Simulation summary

- orthorhombic PtCo11 (Pmm2, No. 25), 10 GPa: GGA-PBEsol average DOS within approximately ±0.4 eV of the Fermi level 0.986 states/eV per atom, electron spin polarization in an energy window around EF -38.44 %, maximum local spin moment 1.640 μ_B
- orthorhombic BaLaLi10 (Pmmm, No. 47), lattice fixed to that of BaLaAg10: GGA-PBE average DOS within approximately ±0.4 eV of the Fermi level 0.829 states/eV per atom